At the r2SCAN level, Sn₃InCu₄La₂ [P4̄m2] shows an occupation n_5p per Sn atom of 3.1 and a centroid of the occupied Sn 5p PDOS (E_F = 0) of -2.73 eV.

According to r2SCAN+rVV10, C₁₀H₉NO₅S [P1̄] has a C45 of -1.4 GPa, a C46 of -2.1 GPa and a C56 of -1.3 GPa.

At the r2SCAN level, AlPtRhMg [F4̄3m] shows a C11 of 183 GPa, a C12 of 171 GPa and a C44 of 101 GPa.

At the r2SCAN level, Y6CuS4 [Cmcm] shows a real part of the relative permittivity at 633 nm of -5.8 and an imaginary part of the dielectric constant at a wavelength of 633 nm of 8.2.

At the r2SCAN level, AlCu₂Pd₆ [Fmmm] shows an imaginary dielectric function ε_2 (interband only) at 3 eV of 9.7 and an imaginary dielectric function ε_2 (interband only) at 5 eV of 5.4.

At the r2SCAN+U shifted to the HSE06 gap level, WCrSr₂O₆ [I4/mmm] shows a computed absorption onset relative to the band gap of 1.90 eV, a photon energy at which the direct absorption coefficient reaches 10 μm⁻¹ of 3.04 eV, a direct absorption coefficient at 589 nm of 0.11 per μm and an ideal solar cell efficiency for a 0.5 μm thick absorber with direct absorption only of 2.6 %.

According to r2SCAN, K2Hg2(SO3)Cl4 [P21/m] has an occupation n_3p per S atom of 1.9, an occupied S 3p band center relative to the valence band maximum of -6.58 eV, an occupation n_3p per Cl atom of 5.6 and an occupied Cl 3p band center relative to the valence band maximum of -2.06 eV.

According to r2SCAN+rVV10, C16H18N2O9 [P1] has a density-of-states mass of conduction electrons of 5.4 mₑ, an effective DOS N_c (T = 300 K) of 3.1e+20 cm⁻³, an energy difference between the first and second conduction bands of 0.31 eV, a hole effective mass of 4.5 mₑ, a hole DOS effective mass of 6.5 mₑ and an effective density of states in the valence band at 300 K of 4.1e+20 cm⁻³.

According to HSE06, MoFeO₄F [C2/c] has a magnitude of the largest Fe magnetic moment within atomic spheres of 4.07 μB.

At the r2SCAN+rVV10 level, Cs₂GeBr₂Cl₄ [I4/mmm] shows a m_e* of 0.54 mₑ.

At the r2SCAN level, Sr2Ag2Al3 [C2/m] shows an unscreened free-carrier plasma energy ħω_p of 4.27 eV, a lowest of the three principal unscreened plasma energies of 3.52 eV, a first (lowest) plasmon energy of 10.47 eV, a localised surface plasmon Q factor (−ε_1/ε_2) for 633 nm light of 0.32, a solar absorptance of an opaque sample of 41 % and a T_lum (film thickness 10 nm) of 28 %.

At the r2SCAN+rVV10 level, CsLiY2Te4 [Cmcm] shows a computed smallest direct gap of 1.55 eV and a computed band gap in the presence of spin-orbit coupling of 1.08 eV.

At the r2SCAN level, InRhAu₂ [P4/mmm] shows a Fermi-level DOS including spin-orbit effects of 0.23 per eV per atom.

At the r2SCAN level, NiSrBa₃ [Pm3̄m] shows an orbital-resolved DOS at E_F for Ba 5d (eV⁻¹ per Ba atom) of 0.70, an orbital-resolved DOS at E_F for Sr 4d (eV⁻¹ per Sr atom) of 0.84 and an orbital-resolved DOS at E_F for Ni 3d (eV⁻¹ per Ni atom) of 0.13.

According to r2SCAN, ordered Sr₀.₅Ca₀.₅ZnIn [P3̄m1] has a plasma energy of 3.86 eV, a root mean square (RMS) electron velocity on the Fermi surface of 7.06 ×10⁵ m/s, an electrical resistivity times electron MFP of 24.8 ×10⁻¹⁶ Ω m², a ħω_p,min of 3.75 eV, a ħω_p (max) of 3.91 eV and a ρλ product along the best axis of 24.5 ×10⁻¹⁶ Ω m².

At the r2SCAN level, In₃Ag₂RhY₃ [P6̄2m] shows an occupation n_5s per In atom of 1.2, a centroid of the occupied In 5s PDOS (E_F = 0) of -5.83 eV, an occupation n_5p per In atom of 2.4 and a centroid of the occupied In 5p PDOS (E_F = 0) of -2.30 eV.

According to r2SCAN, tetragonal triuranium silicide has a reflectivity at 450 nm of 60 %, a reflectivity at 550 nm of 64 %, a reflectivity at 633 nm of 66 % and a reflectivity at 650 nm of 67 %.

According to r2SCAN+rVV10, CHCuN7 [P212121] has an effective mass of electrons along the crystallographic b axis of 2.7 mₑ and an electron mass parallel to the a-axis of 19 mₑ.

According to r2SCAN+rVV10, VAgRb₂Te₄ [Fddd] has an EFG V_zz (Rb) of 1.05 ×10²¹ V/m², a η of the EFG at Rb of 0.45, a magnitude of e²qQ/h at the Rb site of 3.38 MHz, a highest nuclear quadrupole resonance frequency of rubidium of 1.75 MHz, an EFG V_zz (Ag) of -3.38 ×10²¹ V/m² and a η of the EFG at Ag of 0.24.

At the r2SCAN level, ordered Ta₁.₅Nb₁.₅Sb [Pmm2] shows a bulk elastic modulus of 190 GPa.

At the r2SCAN level, CoPt [P4/nmm] shows a Fermi-level DOS including spin-orbit effects of 0.91 per eV per atom and a cohesive energy with SOC of 4.95 eV per atom.

At the r2SCAN level, Pd₃Mg₂Sr [P6/mmm] shows a shear modulus of 36.5 GPa, a Young's modulus of 94.4 GPa, a Poisson's ratio (μ) of 0.29, a crystal density of 6.32 g/cm^3, a bulk modulus B of 75.9 GPa and an elastic anisotropy (universal index) of 0.06.

According to HSE06, RbKOs2O8 [I-4m2] has a computed smallest direct gap of 1.59 eV.

At the r2SCAN level, Sc7Sn3 [Immm] shows a heat of formation of -0.57 eV per atom.